vacancy-compensated Zn-doped Pca2₁ ZrO₂, Zn on 3.12% of cation sites and vacancies on 1.56% of O sites ((001) film at +2% biaxial strain, one quasi-random Zr31ZnO63 cell, uniform polarization reversal through the tetragonal structure) was studied in PBEsol (remark: not checked against measurements; the band's highest image may be no saddle; the tetragonal structure is no minimum here, so the path may pass by others), where its polarization reversal barrier equals 29.4 meV per formula unit.

polar orthorhombic (Pca21) Hf₀.₅Zr₀.₅O₂ ((011) film at -1% biaxial strain, one quasi-random Hf16Zr16O64 cell, lowest unconstrained path found for polarization reversal in 32 formula units) was studied in r²SCAN (remark: not checked against measurements), where its polarization reversal barrier equals 35.0 meV per formula unit.

Within HSE06 on r2SCAN+rVV10 geometries, vacancy-compensated Be-doped Pca2₁ HfO₂, Be on 3.12% of cation sites and vacancies on 1.56% of O sites ((001) film at 0% biaxial strain, one quasi-random Hf31BeO63 cell, uniform polarization reversal with the polar and spacer layers swapping roles) (remark: not checked against measurements) is found to have a polarization reversal barrier of 44.9 meV per formula unit.

vacancy-compensated Er-doped Pca2₁ HfO₂, Er on 6.25% of cation sites and vacancies on 1.56% of O sites ((111) film at 0% biaxial strain, one quasi-random Hf30Er2O63 cell, uniform polarization reversal with the polar and spacer layers swapping roles) was studied in LDA (remark: not checked against measurements), where its polarization reversal barrier equals 59.2 meV per formula unit, its ΔE between final and initial polarization states, E_final − E_initial, with dopants kept on their original sites equals 16.7 meV per formula unit and its spontaneous polarization Ps (half the switched charge along c) equals 51.8 μC/cm2.

GaN (wurtzite), Ca content 4.17% and Sn content 4.17% of cation sites (stress-free, one quasi-random Ga44Ca2Sn2N48 cell, uniform polarization reversal through the layered hexagonal structure) was studied in PBEsol (remark: not checked against measurements), where its polarization reversal barrier equals 419.6 meV per formula unit, its ΔE between final and initial polarization states, E_final − E_initial, with dopants kept on their original sites equals 1.9 meV per formula unit and its spontaneous polarization Ps (half the switched charge along c) equals 130.0 μC/cm2.

Within r²SCAN, vacancy-compensated Ga-doped Pca2₁ Hf₀.₂₅Zr₀.₇₅O₂, Ga on 12.5% of cation sites and vacancies on 3.12% of O sites (stress-free, one quasi-random Zr21Hf7Ga4O62 cell, uniform polarization reversal with oxygen crossing the cation planes, through Pbcm) (remark: not checked against measurements; the polar phase is strongly distorted; includes an atom's hop to another site) is found to have a polarization reversal barrier of 152.2 meV per formula unit, a ΔE between final and initial polarization states, E_final − E_initial, with dopants kept on their original sites of 18.0 meV per formula unit and a spontaneous polarization Ps (half the switched charge along c) of 78.0 μC/cm2.

Within r²SCAN, polar orthorhombic (Pca21) HfO2 with La on 6.25% of the cation sites and compensating vacancies on 1.56% of the O sites ((111) film at +1% biaxial strain, one quasi-random Hf30La2O63 cell, lowest unconstrained path found for polarization reversal in 32 formula units) (remark: not checked against measurements) is found to have a polarization reversal barrier of 55.5 meV per formula unit.

HfO₂:Ti (Pca2₁, Ti on 6.25% of cation sites) ((001) film at 0% biaxial strain, one quasi-random Hf30Ti2O64 cell, lowest unconstrained path found for polarization reversal in 32 formula units) was studied in PBEsol (remark: not checked against measurements), where its polarization reversal barrier equals 32.4 meV per formula unit.

Within PBEsol, vacancy-compensated Ga-doped Pca2₁ ZrO₂, Ga on 6.25% of cation sites and vacancies on 1.56% of O sites ((001) film at +1% biaxial strain, one quasi-random Zr30Ga2O63 cell, uniform polarization reversal with oxygen crossing the cation planes, through Pbcm) (remark: not checked against measurements) is found to have a polarization reversal barrier of 138.1 meV per formula unit, a ΔE between final and initial polarization states, E_final − E_initial, with dopants kept on their original sites of 7.8 meV per formula unit and a spontaneous polarization Ps (half the switched charge along c) of 71.9 μC/cm2.

Y,Nb-codoped polar orthorhombic HfO₂ (Pca2₁) with 6.25% Y and 6.25% Nb on the cation sites ((001) film at 0% biaxial strain, one quasi-random Hf28Y2Nb2O64 cell, uniform polarization reversal through the tetragonal structure) was studied in LDA (remark: not checked against measurements), where its polarization reversal barrier equals 64.0 meV per formula unit, its ΔE between final and initial polarization states, E_final − E_initial, with dopants kept on their original sites equals -3.2 meV per formula unit and its spontaneous polarization Ps (half the switched charge along c) equals 56.4 μC/cm2.

Within HSE06 on r2SCAN+rVV10 geometries, Pca21 ZrO₂ with N replacing 3.12% of the anions and F replacing 3.12% of the anions (stress-free, Zr32O60N2F2 cell, uniform polarization reversal with the polar and spacer layers swapping roles) (remark: not checked against measurements) is found to have a polarization reversal barrier of 64.6 meV per formula unit.

wurtzite GaN with Ca on 16.7% of the cation sites and Sn on 16.7% of the cation sites (stress-free, one quasi-random Ga32Ca8Sn8N48 cell, uniform polarization reversal through the layered hexagonal structure) was studied in LDA (remark: not checked against measurements), where its polarization reversal barrier equals 301.0 meV per formula unit, its ΔE between final and initial polarization states, E_final − E_initial, with dopants kept on their original sites equals -2.3 meV per formula unit and its spontaneous polarization Ps (half the switched charge along c) equals 121.9 μC/cm2.

Within HSE06 on r2SCAN+rVV10 geometries, Ba,Nb-codoped polar orthorhombic ZrO₂ (Pca2₁) with 6.25% Ba and 12.5% Nb on the cation sites (stress-free, one quasi-random Zr26Nb4Ba2O64 cell, lowest unconstrained path found for polarization reversal in 32 formula units) (remark: not checked against measurements) is found to have a polarization reversal barrier of 0.8 meV per formula unit.

Within HSE06 on r2SCAN+rVV10 geometries, Y-doped wurtzite AlN with Y on 8.33% of cation sites ((0001) film at +2% biaxial strain, one quasi-random Al44Y4N48 cell, uniform polarization reversal through the layered hexagonal structure) (remark: not checked against measurements) is found to have a polarization reversal barrier of 266.0 meV per formula unit.

Within PBEsol, vacancy-compensated Ga-doped Pca2₁ Hf₀.₇₅Zr₀.₂₅O₂, Ga on 12.5% of cation sites and vacancies on 3.12% of O sites (stress-free, one quasi-random Hf21Zr7Ga4O62 cell, uniform polarization reversal with the polar and spacer layers swapping roles) (remark: not checked against measurements) is found to have a polarization reversal barrier of 59.1 meV per formula unit, a ΔE between final and initial polarization states, E_final − E_initial, with dopants kept on their original sites of 47.6 meV per formula unit and a spontaneous polarization Ps (half the switched charge along c) of 41.1 μC/cm2.

AlN (wurtzite), In content 4.17% and Y content 4.17% of cation sites (stress-free, one quasi-random Al44In2Y2N48 cell, lowest unconstrained path found for polarization reversal in 48 formula units) was studied in r2SCAN+rVV10 (remark: not checked against measurements), where its polarization reversal barrier equals 81.9 meV per formula unit.